DFT results

Task: estimate the r²SCAN+rVV10 result for a 5-layer stack of BN in Ab Bc Cb Ac Cb stacking (sites lettered from the bottom, anions in capitals) (remark: not checked against measurements).
Answer: valence band maximum relative to the vacuum above (at K) -5.978 eV, share of the valence band maximum on layer 1 from the bottom 100 %, share of the valence band maximum on layer 2 from the bottom 0.00 %, share of the valence band maximum on layer 3 from the bottom 0.00 %, share of the valence band maximum on layer 4 from the bottom 0.00 % and share of the valence band maximum on layer 5 from the bottom 0.00 %

Task: estimate the optB86b-vdW result for few-layer WS2 (5 layers, AbA CaC AcA CbC BcB stacking order) (sites lettered from the bottom, anions in capitals) (remark: not checked against measurements).
Answer: valence band maximum relative to the vacuum above -5.368 eV and conduction band minimum relative to the vacuum above -4.270 eV

Task: estimate the LDA result for a 5-layer stack of MoS2 in AbA BcB CaC BcB AbA stacking (sites lettered from the bottom, anions in capitals) (remark: not checked against measurements).
Answer: valence band maximum relative to the vacuum above -5.299 eV and conduction band minimum relative to the vacuum above -4.501 eV